First-principles data

Crystal, System, Theory, Remark, Quadrupole coupling C_Q of ⁶⁷Zn [MHz], Field-gradient asymmetry η
amorphous In-Ga-Zn oxide (In:Ga:Zn = 1:1:4), "Zn atom (bonded to 4 O; 3.80 Å from the defect) at an O vacancy holding one H (charge -1; as H on metal; the missing O was bonded to 1 Ga and 2 Zn; nearest metals Ga at 1.9 Å, Zn at 2.0 Å, Zn at 2.5 Å, Zn at 3.5 Å and Zn at 3.6 Å)", DFT (r2SCAN), "such values missed their lab check; a learned potential made the glass; metals trap two of the electrons, and in HSE06 such forms are almost never as stable as charge +1; includes a lasting rearrangement of the glass", -22.4, 0.75